We ran PBEsol on Nb2Mo in P-3m1 and found that its θD^el is 323.5 K.